{"formula": "Ba3Nb2S7", "sg": "I4/mmm, No. 139", "case": "neutral interstitial S, 24-atom cell", "xc": "r2SCAN", "density of states within about 0.4 eV of the Fermi level [states/eV per atom]": 0.262}
{"formula": "Al7InPt6Si", "sg": "P1, No. 1", "xc": "LDA", "density of states within about 0.4 eV of the Fermi level [states/eV per atom]": 0.196}
{"formula": "FeIrTi2", "sg": "P4/mmm, No. 123", "xc": "MS0", "density of states within about 0.4 eV of the Fermi level [states/eV per atom]": 0.597, "spin polarisation near the Fermi level [%]": 32.31, "largest spin moment on one atom [μB]": 1.287}
{"formula": "SrPdAs", "sg": "P63/mmc", "xc": "r2SCAN", "remark": "doubtful", "density of states within about 0.4 eV of the Fermi level [states/eV per atom]": 0.566}
{"formula": "Ir10NiPd", "sg": "I4/mmm, No. 139", "xc": "BEEF-vdW", "density of states within about 0.4 eV of the Fermi level [states/eV per atom]": 1.139}
{"formula": "FeSi", "sg": "Pm-3m", "case": "Sb substituting for Si, 1 in 16", "xc": "AM05", "density of states within about 0.4 eV of the Fermi level [states/eV per atom]": 0.654}
{"formula": "D024 Pd3Ti", "xc": "r2SCAN-L", "density of states within about 0.4 eV of the Fermi level [states/eV per atom]": 0.533}
{"formula": "Nb2Rh3Ta", "sg": "P4/mmm, No. 123", "case": "neutral Ta on the Nb site, 24-atom cell", "xc": "PBEsol", "density of states within about 0.4 eV of the Fermi level [states/eV per atom]": 0.790}
{"formula": "Ca3LaZn8", "sg": "P3", "case": "neutral Ca vacancy (next to 3 Ca, 1 La and 12 Zn), 36-atom cell", "xc": "LDA", "density of states within about 0.4 eV of the Fermi level [states/eV per atom]": 0.513}
{"formula": "BiHfNi", "sg": "Pmma, No. 51", "xc": "N12", "remark": "doubtful: the average over energy may be far from the value at the Fermi level itself, and can even change the other way", "density of states within about 0.4 eV of the Fermi level [states/eV per atom]": 0.609}
{"formula": "AuNiPdZn3", "sg": "I4/mmm, No. 139", "xc": "PBEsol", "density of states within about 0.4 eV of the Fermi level [states/eV per atom]": 0.324, "shear modulus (Hill average) [GPa]": 53.50, "Young's modulus (Hill average) [GPa]": 144.5, "highest zone-centre vibration of the computed cell [cm⁻¹]": 235.5, "Poisson's ratio (Hill average)": 0.350, "longitudinal speed of sound in a polycrystal [km/s]": 4.504}
{"formula": "AuGa4Pt3Sr2", "sg": "C222, No. 21", "xc": "PBEsol", "density of states within about 0.4 eV of the Fermi level [states/eV per atom]": 0.484}